formula; space group; case; method; work function [eV]
monoclinic calcium ferrate(IV); -; (100) slab; r2SCAN; 5.72
In2Hf3S6; P-31m; (0001) surface; r2SCAN; 3.43
Ir2TlAs2 (001); I4/mmm; -; r2SCAN; 3.28
CsW2ReTe3 (10-1); P21/m; -; r2SCAN+rVV10; 2.48
Hf2Zr3TaC3N3 (31-1); P2/m; -; PBEsol; 2.92
Hf2Ru5Ga2; Cmcm; (191) surface; r2SCAN; 4.43
TaMoSe (001); P4/nmm; -; rev-vdW-DF2; 4.00
Ti2GeSi3 (012); Pmmn; -; r2SCAN; 4.86
TaGa2Al; I4/mmm; (112) surface; r2SCAN; 4.33
TaMo7Ge4Si12 (110); P4/mmm; -; r2SCAN; 4.20
Sc2Ta3Ge4 (011); Pnma; -; r2SCAN; 4.06
LiRe2Al (110); F-43m; -; r2SCAN; 4.31
Sc2RuPt (331); Fm-3m; -; r2SCAN; 3.86
ScAl2Se4; R-3m; (0001) surface; r2SCAN+rVV10; 3.06
CuAu (001); Pmma; -; r2SCAN; 4.97
Ti7Nb2N9 (01-18); R-3m; -; r2SCAN; 3.36
ZrVC2 (10-12); P63/mmc; -; r2SCAN; 3.82
Zr2Fe3Co (10-17); R-3m; -; r2SCAN; 3.67
AcPbGe; Cmcm; (131) surface; r2SCAN; 3.23
NiTa3S6 (0001); P6322; -; r2SCAN; 4.82
Zr5Ge3Te (100); P21/c; -; r2SCAN; 3.82
W2CoGa (001); P4/nmm; -; r2SCAN; 4.55
YHf2WRe5; Cmcm; (010) surface; r2SCAN; 3.72
Sc2InGa2 (201); P4/mbm; -; r2SCAN; 4.18
CuSn2As3; Cc; (010) surface; r2SCAN+rVV10; 4.71
HfZr2TiC2N2 (021); Cmmm; -; PBEsol; 2.99
RuIr2Zn9 (0001); P-3m1; -; r2SCAN; 4.21
FeGa (100); P4/mmm; -; r2SCAN; 4.05
Sc3Zr2Bi3 (10-10); P63/mcm; -; r2SCAN+rVV10; 3.97
Sc2InGe2 (100); P4/mbm; -; r2SCAN; 4.06
BaCu2Si; Pmmn; (001) surface; r2SCAN; 2.00
LiRh2O4 (001); P2/m; -; r2SCAN; 4.10